product complex of the vapor-phase ligand redistribution InCl3 + AlH3 → InHCl2 + AlH2Cl, multiplicity: singlet | r²SCAN-D4//ωB97X-D3(BJ) (remark: not checked against measurements) | enthalpy minus the summed enthalpies of the isolated reactants, all at 298 K -215.4 kJ mol⁻¹
O⁺ fragment ion production via e⁻ + SeO(OH)2 → Se(OH)2 + O⁺ + 2e⁻ in the gas phase | B2GP-PLYP-D3(BJ)//ωB97X-D3(BJ) (remark: not checked against measurements) | 0 K thermochemical limit for the reaction 17.71 eV
interstitial O2 in a-InGaZnO4, EF = E_CBM, with respect to O2(g) | DFT-HSE06 (remark: a learned potential made the glass; not checked against measurements, and a related check on crystals missed; without dispersion) | site-to-site standard deviation of the formation energy E_f in the 0 charge state (sites beside voids) 0.46 eV | site-to-site standard deviation of the formation energy E_f in the -1 charge state (sites beside voids) 0.30 eV | site-to-site standard deviation of the formation energy E_f in the -2 charge state (sites beside voids) 0.32 eV
NbAs [I4_1md], freestanding 0.69 nm (100) film, 4 atomic layers thick, top surface covered by an ordered hydrogen overlayer at 2.4 atoms nm⁻² | RPBE on rescaled r²SCAN geometries (remark: a slightly lower magnetic state may exist) | electronic density of states D(EF) per atom of the conducting material 0.739 states/(eV atom)
gas-phase reaction PH2F → PH + HF | ωB97M(2)//PBE0-D3(BJ) (remark: not checked against measurements; the program warned about an electronic state; the products need a change of spin) | ΔH‡ (298 K), one step 309.8 kJ mol⁻¹
elementary step *Zn(C2H5)2F + *MoOF3 → *MoO(C2H5)F3 + *Zn(C2H5)F on the Mo(110) surface | harmonic transition-state theory on rev-vdW-DF2 (remark: this method missed its lab check on barriers; a bond is so stretched that an adsorbate may be little more than its pieces; the barrier may be far too high, as the path may not begin at the reactant's lowest pose; only an estimate, as no saddle converged) | base-10 logarithm of the per-site forward rate constant in s⁻¹ at 200 °C and unit coverages -1.5 | base-10 logarithm of the per-site forward rate constant in s⁻¹ at 300 °C and unit coverages 1.0 | base-10 logarithm of the per-site forward rate constant in s⁻¹ at 400 °C and unit coverages 2.7
single gas-phase pair of neutral Pd atoms, lowest state found, E(AB) − E(A) − E(B) | scalar-relativistic Hartree-Fock (remark: not checked against measurements) | potential energy of interaction with the atoms 2.4 Å apart -0.031 eV
CdI2-type HfS2, Li interstitial, atoms exchanged with reservoirs of the pure elements | r²SCAN+rVV10 with HSE06 band edges (remark: a lower state may be missing; not checked against measurements) | defect formation energy E^f for a mid-gap Fermi level -2.38 eV | equilibrium charge state for a mid-gap Fermi level 1 e